Computed values

HISS run on α-quartz germanium(IV) oxide, S_O, net spin 0 μB at charge +2 and 1 μB at charge +1, in a metastable form at charge +2 (remark: the same atoms are lower as another defect; a lower electronic state was found; such values missed their lab check) finished: vertical optical emission energy, conduction band to defect, charge +2 before capture = 1.77 eV, E_opt (vertical), hole photoionization to the valence band from charge +2 = 5.14 eV
RPBE ΔSCF on r2SCAN+rVV10 geometries run on bare Co(0001) slab, surface Co atom (bonded to 9 Co, and to Si of the adsorbate; level with the adsorbate-free surface's top heavy atom; one of 2 alike) beside the adsorbed product of the step SiH2Cl* → SiH2* + Cl* (earlier: SiH2Cl2 dissociates at its bond to Cl), coverage 1.19 per nm² (remark: its lab check passed, but had no case like this; its calibration, in a metal, may not carry over; the product may have lower forms; about the mean of a spin-split line) finished: Co 2p3/2 BE (vs. EF, one-point calibration to experiment) = 778.21 eV
r2SCAN ΔSCF run on amorphous oxide with a metal composition of In:Ga:Zn = 2:1:3, O atom (neighbours Zn at 1.93 Å (which has 4 O), Zn at 1.95 Å (4 O), Zn at 2.00 Å (4 O), In at 2.22 Å (5 O)), defect-free, quenched sample 5 (remark: not checked against measurements; a learned potential made the glass) finished: O 1s core-level binding energy shift relative to the O average in the defect-free film = -0.26 eV
PBEsol on rescaled r2SCAN geometries run on CoSi (space group P213), free-standing 0.76 nm thick (111) film, 12 atomic layers, unlike faces with the top one Co-terminated and cut 0.71 Å above the next Si layer, with 3 F atoms/nm² adsorbed in an ordered layer on the top face, 300 K, current along [1-21] (remark: not checked against measurements; functionals differ widely on its moments) finished: ballistic conductance per unit width at E − EF = -0.2 eV = 3.30 G₀/nm, ballistic conductance per unit width at E − EF = -0.1 eV = 3.40 G₀/nm, ballistic conductance per unit width at E − EF = +0.1 eV = 2.36 G₀/nm, ballistic conductance per unit width at E − EF = +0.2 eV = 2.42 G₀/nm
r2SCAN on r2SCAN+rVV10 geometries run on Si0.5Ge0.5(100), with OH on each dimer's Si and H on its Ge, on alternate sides of the row, surface Si atom (bonded to O and Si, and to 2 O of the adsorbate; 1.1 Å below the adsorbate-free surface's top heavy atom) beside reacted RuO4 (split into O2Ru (on Ge and Si), O (on Si) and O (on Ge and Si)), coverage 0.82 per nm² (remark: one random arrangement of the alloy; other products may be lower) finished: ground-state partial charge on Si from Bader analysis = 2.17 e, Bader charge on Si in the core-hole state, including the charge of the hole = 2.02 e
ωB97M-V/SMD//B3LYP-D4 with no outer waters run on [ZnI2(H2O)2] in water, tetrahedral, singlet finished: WBI of the Zn-I bond = 0.33, Zn–OH₂ bond order (Wiberg) = 0.10
TASK run on interstitial O near the Al2O3/Al0.25Ga0.75N(0001) interface, 0.9 Å into the amorphous Al2O3 from interface 1, the Ga face, (0001), of Al0.25Ga0.75N against Al2O3, bonded to 3 Al at charge +1, bonded to 3 Al at charge -2 (remark: one site in one model; a metastable level in HSE06; the same calculation in HSE06 missed its lab check) finished: thermodynamic charge transition level ε(-1/-2) referenced to the Al0.25Ga0.75N valence band maximum = 1.07 eV
hybrid DFT (HSE06) run on Pb2ZrTiO6 (space group R3m), vanadium (V, which isn't a vacancy) on Pb's site, on the 3a site with 9 O neighbours at a mean 2.77 Å, with the pure elements as reservoirs (remark: a hybrid suits this metal reservoir poorly; not checked against measurements) finished: formation energy in the -3 charge state with the Fermi level at the valence band maximum = 8.29 eV
RPBE//rev-vdW-DF2 run on conversion of surface-bound HCOOH to surface-bound HCOO and one H adatom on Rh(111) with acac preadsorbed at an areal density of 1.9 nm⁻², 1.57 nm² cell, acac: acetylacetonate (remark: the clean surface's value is doubtful; the clean surface's cell may differ in width) finished: transition-state energy relative to that on the clean surface, both referenced to the gas phase = 0.10 eV
PBEsol on rescaled r2SCAN geometries run on Pt2Al3 (space group No. 164), unsupported Ø 0.75 nm nanowire with [10-10] axial orientation, made, 20 atoms per repeat, as Al12Pt8 (remark: this method missed its lab check on elements' work functions; partly reconstructed from the ideal cut; a lower structure may have been missed; counted from a Fermi level inside its gap) finished: workfunction ϕ = 4.40 eV
HSE06 on r2SCAN geometries run on amorphous In-Ga-O with In:Ga = 1:2, H atom (of a hydroxyl; nearest O at 1.002 and 1.64 Å; its O has Ga at 1.90 Å (which has 4 O), Ga at 1.95 Å (5 O)) at interstitial H (charge +1; as a hydroxyl; nearest metals Ga at 2.2 Å, Ga at 2.4 Å, Ga at 2.5 Å, In at 2.9 Å and Ga at 3.3 Å) (remark: such values missed their lab check, which had only other elements; a learned potential made the glass) finished: electric quadrupole coupling constant C_Q of the ²H nucleus = 0.186 MHz, quadrupolar asymmetry parameter ηQ = 0.01
r2SCAN+rVV10 run on H_fcc/Ru(0001) at θ_H = 1, surface Ru atom (bonded to 3 H and 9 Ru, and to Al of the adsorbate; 0.1 Å above the adsorbate-free surface's top heavy atom) beside intact adsorbed AlMeCl2, coverage 0.99 per nm² finished: shortest Ru-H bond distance = 1.76 Å, max. Ru-H bond distance = 1.79 Å, length of the shortest ruthenium–ruthenium bond = 2.67 Å, length of the longest ruthenium–ruthenium bond = 2.71 Å, substrate–adsorbate bond distance d(Ru–Al) = 3.00 Å
r2SCAN+rVV10 on r2SCAN geometries run on an extra Mo atom in amorphous As2Se3, mean over cells' lowest sites (remark: not checked against measurements; a learned potential made the glass; the guest binds to a flaw of the glass in some cells) finished: charge-state transition level (2+/1+) referenced to the VBM = 0.32 eV, charge-state transition level (1+/0) referenced to the VBM = 0.73 eV
DFT (r2SCAN) run on molybdenum monophosphide (space group No. 187), Ir impurity, rich limits set by the pure elements or spontaneous vacancies, ignoring other compounds (remark: not checked against measurements) finished: activation energy for interstitial diffusion at equilibrium under Mo-rich conditions, referenced to the most stable site = 5.88 eV, activation energy for interstitial diffusion at equilibrium under P-rich conditions, referenced to the most stable site = 7.29 eV
one-shot HSE06 on r2SCAN+rVV10 orbitals and geometries run on free-standing (001) slab of tetragonal (P42/nmc) HfO2 with 2 cation layers, indexed on a 3.6 × 3.6 × 5.2 Å cell, with 2 H2O taken up on each face per 25 Å² cell (remark: not checked against measurements; it may have no barrier to the lower form; sensitive to the arrangement of H; only metastable; the k-mesh can miss a band edge) finished: electron affinity Eea of the termination with the higher vacuum energy, using the bulk conduction band edge = 0.25 eV, Eea relative to the bulk conduction-band edge (face with the lower vacuum energy) = -0.24 eV
harmonic transition-state theory on rev-vdW-DF2 run on HCOOH* dissociation into HCO* and OH* on I-precovered Mo(321) (5.4 I/nm²), 1.11 nm² cell (remark: this method missed its lab check on clean surfaces' barriers; the layer rearranges into a higher form than its reference, and a lower one may exist; any barrier to entering the layer is left out) finished: log10 of the reactive sticking coefficient at 300 °C, neglecting site blocking by the layer = -3.4
hybrid DFT (HSE06) run on gallium mononitride, B_Ga-Cd_Ga, charge 0, spin 1/2, about C1 symmetry, nucleus: B with 4 N at 1.61 to 1.67 Å, part of the defect, 1.61 Å from the atom with the most spin finished: spin density integrated over the atom's Voronoi cell = -0.012 electrons, site-projected net spin of s character (PAW sphere) = -0.004 electrons, p contribution to the site's PAW-sphere spin magnetisation = -0.012 electrons
r2SCAN on HSE06 geometries run on 4H-carborundum (space group No. 186), B_C-P_C, 4H polytype, charge +1, spin 1/2, on the quasi-cubic site of C and the quasi-cubic site of C, about C1 symmetry, nucleus: P with 4 Si at 2.15 to 2.17 Å, part of the defect, 3.02 Å from the atom with the most spin finished: spin density integrated over the atom's Voronoi cell = 0.082 electrons
r2SCAN+rVV10 run on polar Pca2₁ HfO2 containing Sc on 12.5% of cation sites together with compensating O-site vacancies on 3.12% of O sites, (001) film at +2% biaxial strain, one quasi-random Hf28Sc4O62 cell, uniform polarization reversal with the polar and spacer layers swapping roles (remark: not checked against measurements; the path passes a structure below both polar states) finished: activation barrier for ferroelectric switching = 33.8 meV per formula unit
DFT (r2SCAN) run on titanium diboride (space group No. 191), V_Ti–N complex, N next to 2 B (remark: rough, from a coarse k-mesh) finished: V_rel = 2.2 Å³
transition-state theory with Eckart tunneling on r2SCAN-D4//ωB97X-D3(BJ) run on the gas-phase protolysis MoHCp(CO)3 + HCl → MoCpCl(CO)3 + H2 (remark: the same calculation in ωB97M-V missed its lab check on rates) finished: log10(k∞/cm³ molecule⁻¹ s⁻¹) at 100 °C = -32.0, log10(k∞/cm³ molecule⁻¹ s⁻¹) at 200 °C = -27.9, log10(k∞/cm³ molecule⁻¹ s⁻¹) at 300 °C = -25.2, log10(k∞/cm³ molecule⁻¹ s⁻¹) at 400 °C = -23.3
r2SCAN+rVV10 run on amorphous phase of MgSiO3, reaction Si-O + H2 → Si-H + H-O of one molecule with one Si-O bond, at one 1.62 Å bond picked for a low product, with the attacked Si bonded to 4 O, and the leaving O to 1 Si and 2 Mg at angles of 91° and 170° to the bond (remark: barely checked against measurements; a learned potential made the glass; other bonds change too; probably about 0.2 eV too low, to judge by coupled cluster on molecules; the search is unsure in glasses with a metal; includes the molecule's move from another atom, where it may react more easily) finished: energy barrier relative to the most stable pre-reaction complex at the bond = 1.98 eV
DD-RSH-CAM run on GaAl3P4 (space group No. 215), Cu_i, an ordered alloy (remark: this charge state isn't settled) finished: nearest-neighbour distance dNN of Cu (neighbour: P), charge +1 = 2.39 Å, nearest-neighbour distance dNN of Cu (neighbour: P), charge 0 = 2.41 Å
HSE06 on r2SCAN geometries run on amorphous In-Zn oxide (In:Zn = 5:1), Zn atom (bonded to 4 O; 3.57 Å from the defect) at an O vacancy holding two H (charge +2; as one H on metal and a hydroxyl; the missing O was bonded to 3 In; nearest metals In at 1.9 Å, In at 2.2 Å, In at 2.7 Å, In at 3.1 Å and In at 3.3 Å) (remark: such values missed their lab check; a learned potential made the glass) finished: C_Q (e²qQ/h) of ⁶⁷Zn = 21.6 MHz
rev-vdW-DF2 run on elementary step AlCl3* → AlCl2* + Cl* on IrAl(110) (Al/Ir termination, F precoverage 9.8 nm⁻²), 1.02 nm² cell (remark: this method missed its lab check on clean surfaces' barriers; the surface itself rearranges; the layer rearranges into a lower form than its reference; an adsorbed state may be short-lived; it may split as it lands; the layer has a lower arrangement that the search missed; counts from the reactant's rearranged layer; the search may have missed a lower arrangement of the layer; may include a further rebuilding of the surface) finished: activation barrier relative to the adsorbed reactant = 0.07 eV
HSE06 on r2SCAN geometries run on amorphous In-Ga oxide (In:Ga = 1:5), Ga atom (with a share of the trapped electrons; neighbours O at 1.89, 1.89 and 1.94 Å; nearest metal Ga at 2.49 Å; 4.55 Å from the defect) at an O vacancy holding one H (charge -1; as H on metal; the missing O was bonded to 3 Ga; nearest metals Ga at 1.6 Å, Ga at 1.8 Å, Ga at 2.5 Å, Ga at 3.4 Å and Ga at 3.6 Å) (remark: such values missed their lab check; a learned potential made the glass; metals trap two of the electrons, and in HSE06 such forms are almost never as stable as charge +1) finished: ⁷¹Ga C_Q = 16.2 MHz, quadrupolar asymmetry parameter ηQ = 0.62
rev-vdW-DF2 on r2SCAN+rVV10 geometries run on one Ar atom on free-standing graphene with a divacancy rebuilt as three pentagons and three heptagons (remark: r2SCAN+rVV10 missed its lab check on the few such cases measured) finished: E_ads (physisorption, negative = bound) = -0.093 eV
rev-vdW-DF2//r2SCAN+rVV10 run on clean AlN(11-20), reaction Ga(C2H5)3(g) → Ga(C2H5)2* + C2H5* (dissociative adsorption; Ga(C2H5)2 goes to the N atom and C2H5 to the Al atom) at two bonded surface atoms (bare Al and bare N), 1.07 nm² cell (remark: not checked against measurements) finished: E_ads before reaction (negative = bound) = -2.40 eV, final-state energy referenced to the separated reactants = -2.04 eV
PBEsol ΔSCF on r2SCAN+rVV10 geometries run on CoSi2(111) (bare, Si-Co-Si termination), Ta atom (bonded to 5 F, and to Co and Si of the surface) of intact adsorbed TaF5, coverage 0.91 per nm² (remark: its lab check passed, but had no case like this; partly dissociated, with a bond stretched by over 18%; its calibration, in a metal, may not carry over; less sure for a transition metal in a compound) finished: Ta 4f7/2 BE (vs. EF, one-point calibration to experiment) = 25.23 eV
DFT (r2SCAN) run on amorphous In-Ga-Zn oxide (In:Ga:Zn = 1:4:1), O atom (bonded to 1 In and 3 Ga; 3.44 Å from the defect) at interstitial H (charge +1; as a hydroxyl; nearest metals Ga at 2.3 Å, Zn at 2.3 Å, Ga at 2.4 Å, Ga at 2.5 Å and In at 2.8 Å) (remark: not checked against measurements; a learned potential made the glass; without the cell's charged background, about 0.2 eV higher per unit of positive charge; with the core hole its sign may differ) finished: initial-state O 1s core-level shift (CLS) from the mean O binding energy in the defect-free film = 0.08 eV, initial-state chemical shift of the O 1s XPS binding energy from the same atom's defect-free value = 0.19 eV
rev-vdW-DF2 run on SiF3CH3/C54-TiSi2(131) (Si/Ti-terminated, axis convention a < b < c) finished: minimum adsorbate–surface F–Ti distance = 2.19 Å, r(C–H) within the adsorbate = 1.10 Å, r(C–Si) within the adsorbate = 1.82 Å, longest Si-F bond length in the adsorbate = 1.64 Å
HSE06 on r2SCAN geometries run on gallium sesquioxide (space group No. 12), β-gallia-type structure, axes b < c < a, β = 104°, in uniaxial strain normal to (010), lateral lattice held (remark: not checked against measurements; in r2SCAN an instability sets in before the peak) finished: ideal uniaxial strength at zero transverse strain (estimated at the strain where the r2SCAN stress peaks) = 33.7 GPa